| Crystal | Symmetry | Case | Theory | Remark | Top optical phonon [cm-1] |
|---|---|---|---|---|---|
| ordered Al₀.₅Ga₀.₅P | P4̄m2, No. 115 | -0.75% uniaxial strain along [110] | DFT-LDA | without LO-TO splitting | 449 |
| Co4ZnGe3 | R3 | - | MACE-MPA-0 (machine-learned potential) | without LO-TO splitting | 281 |
| Ca-Cd-Sn compound CaCdSn₂ | P4/mmm, No. 123 | +2.4% biaxial strain in the (001) plane | GGA-PBE | without LO-TO splitting | 182 |
| ordered Sn₀.₁Si₀.₉ | R3m, No. 160 | - | MACE-MPA-0 (machine-learned potential) | without LO-TO splitting | 422 |
| osbornite (TiN) | - | +1% uniaxial strain along [001] | GFN1-xTB (tight binding) | without LO-TO splitting | 290 |
| Pd-Pt-Ni compound PdPt₂Ni₉ | Cmmm, No. 65 | - | EAM (force field) | without LO-TO splitting | 289 |
| Ba₂AgSb (barium silver antimonide) | Fm3̄m, No. 225 | -1.5% biaxial strain in the (001) plane | SevenNet-l3i5 (machine-learned potential) | without LO-TO splitting | 75 |
| Pb1 S1 Se1 Zn1 | R3m, No. 160 | - | SevenNet-l3i5 (machine-learned potential) | doubtful: it relaxed to a cell whose proportions differ from the given one's by over 8%; without LO-TO splitting | 245 |